Calculated properties

A (1 0 0) slab of monoclinic RuCoSi₂ [P2₁, monoclinic] (t_film = 9.1 Å) was studied in DFT (LDA), where its electron work function equals 4.69 eV.

A film, in (10-10) orientation, of YZn₂Ga (≈7-Å-thick layer with the outermost Y substituted by Gd, indices in the ordered crystal's lattice basis) was studied in DFT-PBEsol, where its electron work function equals 3.09 eV.